{"compound": "Rh2CuGe(110) surface", "space_group": "Fm-3m", "system": "top layer Rh2CuGe, then Rh2CuGe", "method": "r2SCAN meta-GGA", "displacement of surface rhodium atoms away from the middle of the slab [angstrom]": -0.10, "displacement of surface copper atoms away from the middle of the slab [angstrom]": 0.15, "displacement of surface germanium atoms away from the middle of the slab [angstrom]": -0.02}
{"compound": "aktashite (Cu6Hg3As4S12)", "system": "Co dopant on an As site (Co_As), 9b lattice site, (x, y, z) = (0.17, 0.12, 0.99), growth limit where this defect forms most easily", "method": "r²SCAN with HSE06 band edges", "defect formation enthalpy with the Fermi energy at midgap [eV]": 1.38}